Simulation summary

compound, space group, case, theory, remark, density of states within about 0.4 eV of the Fermi level [states/eV per atom]
AgCuAl6, Pmmm, -, SCAN, doubtful, 0.295
Ti2GeSi3, P2/c, -, RPBE, -, 0.361
6R-TaS2, R3m, "neutral H interstitial, 24-atom cell", vdW-DF, -, 0.433
TiVSi4, Amm2, -, GGA-PBE, -, 0.498
HfAl2, Fd-3m, "Au substitutional on Al, 25% Au doping", r²SCAN, -, 0.584
IrCu2Al3, C2/m, "Cd substituting for Al (14-fold site), 1 in 12", r²SCAN, -, 0.224
Zr2TiN3, P-3m1, "Hf substituting for Zr, 1 in 8", GGA-PBEsol, -, 0.343
ordered Hf0.5Ti0.5Si2, Amm2, -, GGA-PBEsol, -, 0.271